DFT results

[MN12-SX] hexagonal hafnium diboride, +3% axial strain in the [11-20] direction: computed E_gap = 0.00 eV; vs experimental value: unstrained HfB2 (P6/mmm): band gap = 0 eV (a metal, no gap)
[r²SCAN+D3(BJ)] trigonal Ga6Se5S [P3m1, No. 156], +1.6% axial strain in the [1-100] direction: average transverse strain = -0.384 %
[DFT (PBEsol)] CdZn3Se3Te [R3m]: lowest zone-centre optic mode frequency (negative when imaginary) = 30.51 cm^-1
[BEEF-vdW] Ba4MgZn3Ge4 [I-42m]: average volume per atom = 27.9 A^3/atom
[MACE-MPA-0 (machine-learned potential)] GaAlNSb [Pmn21] (remark: doubtful: it relaxed to a cell whose proportions differ from the given one's by over 8%): incompressibility = 40 GPa
[BLYP] tetragonal ScInAl2N4 [P-4m2, No. 115]: average volume per atom = 13.2 A^3/atom
[PET-OMAD-S (machine-learned potential)] cubic NbTa2Mo [F-43m, No. 216]: lowest zone-centre optic mode frequency (negative when imaginary) = 135.1 cm^-1
[MACE-MPA-0 (machine-learned potential)] tetragonal SrCaLa2Cu [P4/mmm, No. 123]: incompressibility = 27 GPa